DFT results

According to r2SCAN+U, CaCrP4O12 (C2/c) has a me* (12° from [001]) of 38 m_0 and an electron eff. mass (12° off the (100) normal) of 49 m_0.
According to r2SCAN+rVV10, C12H16N2O (P-1) has an electron eff. mass (20° off the (100) normal) of 5.8 m_0, an electron effective mass along an axis tilted 11 degrees from [110] of 10 m_0 and a me* at 10° from the ab-plane normal of 48 m_0.
According to DFT (r2SCAN), Li2CuF5 (C2/c) has an electron effective mass along [001] of 3.7 m_0 and an electron effective mass me* along the b direction of 38 m_0.
According to r2SCAN+rVV10, Ca4S3Cl2 (C2/m) has an electron effective mass me* along the b direction of 0.35 m_0, a conduction-band effective mass at 9° from the a axis of 0.58 m_0 and a me* at 9° from the ab-plane normal of 3.9 m_0.
According to r2SCAN+rVV10, CsAgPb2Cl6 (P1) has an electron effective mass along an axis tilted 4 degrees from [11−1] of 0.39 m_0, an electron effective mass along an axis tilted 12 degrees from [1−11] of 1.0 m_0 and an electron effective mass along an axis tilted 17 degrees from [1−1−1] of 2.5 m_0.
According to DFT (r2SCAN), Rb4Y3InO8 (R-3m) has a conduction-band effective mass parallel to the ab plane of 0.34 m_0 and an electron effective mass along [001] of 0.50 m_0.
At the r2SCAN+U level, CoSb2O4 (P4_2/m) shows a conduction-band effective mass parallel to the ab plane of 4.1 m_0 and an electron effective mass along [001] of 0.49 m_0.
At the r2SCAN+rVV10 level, HoAgTe2 (P-42_1m) shows a conduction-band effective mass parallel to the ab plane of 0.78 m_0 and an electron effective mass along [001] of 0.27 m_0.